DFT results

Task: estimate the r²SCAN+rVV10 result for HfN(100) + 19.6 F/nm² (adsorbed on the bare surface) (0.81 nm² supercell) (remark: a rebuilt layer, which a real surface needn't reach; from a provisional projection; the slab may be too thin).
Answer: average ICOHP of the intact Hf–N back bonds before surface modification (lifted surface Hf bonded to 1 added F) -3.45 eV and mean ICOHP of unbroken Hf–N backbonds after surface modification (lifted surface Hf bound to 1 added F) -3.54 eV

Task: estimate the ωB97M-V//ωB97X-D3(BJ) result for the association complex formed by MoOF4 and Al(C2H5)3 in the gas phase before they exchange ligands to yield MoO(C2H5)F3 and Al(C2H5)2F (spin multiplicity 1) (remark: not checked against measurements).
Answer: enthalpy relative to the separated reactants at 298 K -39.1 kJ/mol

Q: What does LAK on r²SCAN geometries give for an O atom (bonded to 3 In and 1 Zn; 3.66 Å from the defect) at an O vacancy holding one H (charge -1; as H on metal; the missing O was bonded to 2 In and 2 Zn; nearest metals Zn at 1.9 Å, In at 2.2 Å, In at 2.3 Å, Zn at 2.3 Å and Zn at 3.0 Å) in amorphous InGaZnO_x (In/Ga/Zn molar ratio 3/1/1) (remark: such values missed their lab check; a learned potential made the glass; it may ionize in a larger cell; metals trap two of the electrons, and in HSE06 such forms are almost never as stable as charge +1; the sign means little, as η is near 1)?
A: The ¹⁷O quadrupole coupling C_Q (eQV_zz/h) is -1.91 MHz.

Q: What does rev-vdW-DF2 give for the reaction 12 ScSi(s) + Sc(Me-amd)3(g) → 7 ScH2(s) + 6 ScN(s) + 12 SiC(s) + 13/2 H2(g) (Me-amd: N,N'-dimethylacetamidinate) (remark: this method missed its lab check, putting depositions too far uphill)?
A: The ZPE-uncorrected reaction energy (electronic energies only) is -19.26 eV, the ΔrG at 200 °C, pi = 1 bar for every gas is -23.01 eV, the ΔrG at 300 °C, pi = 1 bar for every gas is -23.17 eV and the ΔrG at 400 °C, pi = 1 bar for every gas is -23.35 eV.